Computed values

HSE06 gives the (Be_{Al} + B_{Al}) complex in aluminium nitride (AlN) (charge 0, spin 1/2, about C1 symmetry, nucleus: Al with 4 N at 1.87 to 1.95 Å, 1.95 Å from the atom with the most spin) a quadrupole coupling constant CQ(²⁷Al) of 5.53 MHz, an EFG asymmetry (Vxx − Vyy)/Vzz of 0.39, a net unpaired spin inside the atomic Voronoi polyhedron of -0.001 electrons, a local s-channel spin population (PAW-sphere projection) of -0.003 electrons, a spin-up minus spin-down p occupation in the atom's PAW sphere of -0.005 electrons and a d-orbital spin population in the atom's PAW sphere of 0.003 electrons.